Calculated properties

Crystal; Symmetry; Case; Theory; Electron affinity (EA) [eV]
rubidium tetrabromoaurate(III); No. 14; (001) surface, 13.1 Å thick; sX-LDA; 5.62
Sn₂TeS₆; No. 162; nanosheet, 4-layer; rVV10; 5.44
CuCdAlTe3; Cm; (010) surface, 4.3 Å film; HSE06; 2.97
Pb₄SnSeTe₄(110); No. 107; 12.7 Å thick; HSE06; 3.44